Computed values

## vanadyl molybdate (VMoO5) (#85), -1.2% biaxial strain in the (001) plane
LDA results
total magnetic moment per atom: 0.05 μB/atom

## VHI (#194), at 2 GPa
PBE results
total magnetic moment per atom: 1.00 μB/atom

## TaTiO4 (#166)
r²SCAN results
total magnetic moment per atom: 0.17 μB/atom

## PdFe3 (#164)
PBEsol results
total magnetic moment per atom: 2.08 μB/atom

## Co3TaTi2 (#123), on the lattice of Ti2TaRu3
PBE results
total magnetic moment per atom: 0.39 μB/atom

## CoScBO4 (#26)
PBE+U results
total magnetic moment per atom: 0.00 μB/atom

## FeLiTl2F6 (#164)
PBE results
total magnetic moment per atom: 0.50 μB/atom

## SbFeO3 (R3m), +1.5% uniaxial strain along [0001], other dimensions held
r2SCAN+rVV10 results
total magnetic moment per atom: 0.00 μB/atom

## NiCoO2 (#12)
PBE results
total magnetic moment per atom: 0.00 μB/atom

## FeLi2F4 (#91)
PBE+U results
total magnetic moment per atom: 0.57 μB/atom

## Fe5Co3 (Im-3m), +1.6% biaxial strain in the (001) plane
PBEsol results
total magnetic moment per atom: 2.29 μB/atom

## Mn3CuLi2O8 (#166)
r²SCAN results
total magnetic moment per atom: 0.71 μB/atom